Computed values

At the PBEsol level, O at the asymmetric 52.2° grain boundary (3 -4 0)/(2 -11 10) (Σ75) in fcc Cu (lowest arrangement found, 8.34 solute atoms per nm²) (remark: not checked against measurements; a lower structure may exist) shows an E_seg relative to the most stable site in bulk Cu, averaged per solute atom (negative if bound) of -1.27 eV.